| crystal | system | theory | remark | result |
|---|---|---|---|---|
| AlCl3* → AlCl2* + Cl* on Al-precovered Al/Rh-terminated RhAl(110) (15.8 Al/nm²) | in-plane cell area 1.01 nm² | harmonic transition-state theory on rev-vdW-DF2 | this method missed its lab check on clean surfaces' barriers; the surface itself rearranges; may be too fast, as any rise to the separated fragments isn't counted | log10 k$_{fwd}$ (s⁻¹) at 200 °C 11.0; log10 k$_{fwd}$ (s⁻¹) at 300 °C 11.4; log10 k$_{fwd}$ (s⁻¹) at 400 °C 11.6; log10 of the reactive sticking probability at 300 °C 0.0 |
| the reaction Ir(EtCp)(chd)* → Ir(EtCp)* + chd* on Ir(211) precovered with 5.5 H per nm² | 1.82 nm² cell, chd: 1,3-cyclohexadiene | harmonic transition-state theory on rev-vdW-DF2 | this method missed its lab check on clean surfaces' barriers; an adsorbate's ring lies on the surface, and has nearly left its metal; DFT didn't follow the whole path; the saddle is mainly another motion than the bond's breaking; may be too fast, as any rise to the separated fragments isn't counted | log10 k$_{fwd}$ (s⁻¹) at 200 °C -1.4; log10 k$_{fwd}$ (s⁻¹) at 300 °C 1.2; log10 k$_{fwd}$ (s⁻¹) at 400 °C 3.1 |
| the reaction Rh(CH2CHCHCH2)(Cp)* → Rh(CH2CHCHCH2)* + (Cp)* on Rh(211) precovered with 7.9 O per nm² | 1.78 nm² cell | harmonic transition-state theory on rev-vdW-DF2 | this method missed its lab check on clean surfaces' barriers; the layer rearranges into a higher form than its reference, and a lower one may exist; the saddle is mainly another motion than the bond's breaking; may be too fast, as any rise to the separated fragments isn't counted | log10 k$_{fwd}$ (s⁻¹) at 200 °C 7.9; log10 k$_{fwd}$ (s⁻¹) at 300 °C 8.8; log10 k$_{fwd}$ (s⁻¹) at 400 °C 9.4; log10(reaction probability per collision from the gas) at 300 °C, site blocking by the layer ignored 0.0 |
| surface reaction SiHCl$_3$* → SiCl$_3$* + H* on NiSi (111), Ni/Si-terminated, carrying 1.9 EtCp per nm² beforehand | periodic surface cell of 1.54 square nanometres | harmonic transition-state theory on RPBE//rev-vdW-DF2 | the saddle is mainly another motion than the bond's breaking; may be too fast, as any rise to the separated fragments isn't counted; the reactant is unbound in this method, so this means little | log10 k$_{fwd}$ (s⁻¹) at 200 °C 8.4; log10 k$_{fwd}$ (s⁻¹) at 300 °C 9.1; log10 k$_{fwd}$ (s⁻¹) at 400 °C 9.5 |
| reaction Ru(acac)2(CO)$_2$* → Ru(CH$_3$C(O)CHC(CH$_2$)O)(acac)(CO)$_2$* + H* on Ru(10$\bar{1}$5) precovered with 5.9 O per nm² | 1.69 nm² cell, acac: acetylacetonate | harmonic transition-state theory on rev-vdW-DF2 | this method missed its lab check on clean surfaces' barriers; the layer rearranges into a higher form than its reference, and a lower one may exist; the search may have missed a lower arrangement of the layer; may be too fast, as any rise to the separated fragments isn't counted | log10 k$_{fwd}$ (s⁻¹) at 200 °C 3.9; log10 k$_{fwd}$ (s⁻¹) at 300 °C 5.5; log10 k$_{fwd}$ (s⁻¹) at 400 °C 6.6; log10(reaction probability per collision from the gas) at 300 °C, site blocking by the layer ignored -0.1 |
| surface step Mo(C$_6$H$_6$)(CO)$_3$* → Mo(cyclo[CCHCHCHCHCH])(CO)$_3$* + H* on an Mo(110) surface pre-dosed with 1.7 C$_6$H$_6$ per nm² | periodic surface cell of 1.75 square nanometres | harmonic transition-state theory on rev-vdW-DF2 | this method missed its lab check on clean surfaces' barriers; the barrier may be too high, as the path starts above the reactants' lowest state; may be too fast, as any rise to the separated fragments isn't counted | log10 k$_{fwd}$ (s⁻¹) at 200 °C -8.1; log10 k$_{fwd}$ (s⁻¹) at 300 °C -4.3; log10 k$_{fwd}$ (s⁻¹) at 400 °C -1.6; log10(reaction probability per collision from the gas) at 300 °C, site blocking by the layer ignored 0.0 |
| the reaction CHCCHCC* → CCCHCC* + H* on Al/Co-terminated CoAl(110) precovered with 14.3 Al per nm² | 0.91 nm² cell | harmonic transition-state theory on RPBE//rev-vdW-DF2 | the surface itself rearranges | log10 k$_{fwd}$ (s⁻¹) at 200 °C -3.4; log10 k$_{fwd}$ (s⁻¹) at 300 °C -0.4; log10 k$_{fwd}$ (s⁻¹) at 400 °C 1.8; base-10 logarithm of the per-site reverse rate constant in s⁻¹ at 300 °C and unit coverages -3.4 |
| the reaction Al(CH3)2* + CuCl* → Al(CH3)2Cl* + Cu* on Al/Cu-terminated η2-CuAl(001) (axes b < c < a) | - | harmonic transition-state theory on r2SCAN+rVV10//rev-vdW-DF2 | the same calculation in rev-vdW-DF2 missed its lab check on barriers | log10(k$_f$/s⁻¹) at 200 °C, per site at unit coverages 10.4; log10(k$_f$/s⁻¹) at 300 °C, per site at unit coverages 10.9; log10(k$_f$/s⁻¹) at 400 °C, per site at unit coverages 11.2; base-10 logarithm of the per-site reverse rate constant in s⁻¹ at 300 °C and unit coverages 12.4 |
| CH$_2$* → CH* + H* on Co/Si-terminated CoSi$_2$(110) | - | harmonic transition-state theory on rev-vdW-DF2 | this method missed its lab check on barriers; a much lower path may exist | log10 k$_{fwd}$ (s⁻¹) at 200 °C 0.5; log10 k$_{fwd}$ (s⁻¹) at 300 °C 2.7; log10 k$_{fwd}$ (s⁻¹) at 400 °C 4.3; base-10 logarithm of the per-site reverse rate constant in s⁻¹ at 300 °C and unit coverages 5.7 |
| decomposition of surface-bound Al(CH$_3$)$_2$Cl$_2$ to surface-bound Al(CH$_3$)Cl$_2$ and CH$_3$ on aluminum-terminated Ni$_2$Al$_3$(10$\bar{1}$1) | - | harmonic transition-state theory on optB88-vdW//rev-vdW-DF2 | the same calculation in rev-vdW-DF2 missed its lab check on barriers | log10 k$_{fwd}$ (s⁻¹) at 200 °C 6.9; log10 k$_{fwd}$ (s⁻¹) at 300 °C 7.7; log10 k$_{fwd}$ (s⁻¹) at 400 °C 8.3; base-10 logarithm of the per-site reverse rate constant in s⁻¹ at 300 °C and unit coverages 1.3 |
| conversion of adsorbed CCHCHCHCCHCHC and adsorbed oxygen into adsorbed CCHCHCCCHCHC and adsorbed OH on Pt(111) | - | harmonic transition-state theory on optB88-vdW//rev-vdW-DF2 | the same calculation in rev-vdW-DF2 missed its lab check on barriers | log10(k$_f$/s⁻¹) at 200 °C, per site at unit coverages 3.4; log10(k$_f$/s⁻¹) at 300 °C, per site at unit coverages 5.1; log10(k$_f$/s⁻¹) at 400 °C, per site at unit coverages 6.3; base-10 logarithm of the per-site reverse rate constant in s⁻¹ at 300 °C and unit coverages 4.0 |
| the reaction W(CH3)Br4* + H* → WBr4* + CH4* on W(110) | - | harmonic transition-state theory on RPBE//rev-vdW-DF2 | the barrier may be far too high, as the path may not begin at the reactant's lowest pose; the path's real top is probably higher; only an estimate, as no saddle converged | log10(k$_f$/s⁻¹) at 200 °C, per site at unit coverages 4.6; log10(k$_f$/s⁻¹) at 300 °C, per site at unit coverages 6.2; log10(k$_f$/s⁻¹) at 400 °C, per site at unit coverages 7.3; base-10 logarithm of the per-site reverse rate constant in s⁻¹ at 300 °C and unit coverages 1.3 |
| ring opening of adsorbed cyclo[CH(CH$_3$)CH$_2$N(CH$_3$)$_2$SiHO] to SiHN(CH$_2$CH(CH$_3$)(O))(CH$_3$)$_2$* on Ni(111) | - | harmonic transition-state theory on optB88-vdW//rev-vdW-DF2 | the same calculation in rev-vdW-DF2 missed its lab check on barriers | log10 k$_{fwd}$ (s⁻¹) at 200 °C -0.9; log10 k$_{fwd}$ (s⁻¹) at 300 °C 1.4; log10 k$_{fwd}$ (s⁻¹) at 400 °C 3.0; log10 of the reverse rate coefficient in s⁻¹ at 300 °C 9.6 |
| reaction Hf(NH2)Cp2Cl2* → Hf(HCl)Cp2(NH)Cl* on Hf/N-terminated HfN(100) | - | harmonic transition-state theory on r2SCAN+rVV10//rev-vdW-DF2 | the same calculation in rev-vdW-DF2 missed its lab check on barriers; an adsorbate's ring lies on the surface, and has nearly left its metal; the path's real top is probably higher; only an estimate, as no saddle converged | log10 k$_{fwd}$ (s⁻¹) at 200 °C -14.5; log10 k$_{fwd}$ (s⁻¹) at 300 °C -9.7; log10 k$_{fwd}$ (s⁻¹) at 400 °C -6.4; log10 of the reverse rate coefficient in s⁻¹ at 300 °C 2.3 |
| reaction Ti(CH3)2(NH3)Cp2* → Ti(CH3)2Cp2* + NH3* on N/Ti-terminated TiN(100) | - | harmonic transition-state theory on optB88-vdW//rev-vdW-DF2 | the same calculation in rev-vdW-DF2 missed its lab check on barriers | log10 k$_{fwd}$ (s⁻¹) at 200 °C 5.8; log10 k$_{fwd}$ (s⁻¹) at 300 °C 7.0; log10 k$_{fwd}$ (s⁻¹) at 400 °C 7.9; base-10 logarithm of the per-site reverse rate constant in s⁻¹ at 300 °C and unit coverages 0.5 |
| reaction Cu(acac)2* + H* → Cu(acac)* + Hacac* on Al-terminated θ-CuAl2(001) | Hacac: acetylacetone (enol), acac: acetylacetonate | harmonic transition-state theory on RPBE//rev-vdW-DF2 | the surface itself rearranges | log10(k$_f$/s⁻¹) at 200 °C, per site at unit coverages -9.0; log10(k$_f$/s⁻¹) at 300 °C, per site at unit coverages -5.0; log10(k$_f$/s⁻¹) at 400 °C, per site at unit coverages -2.2 |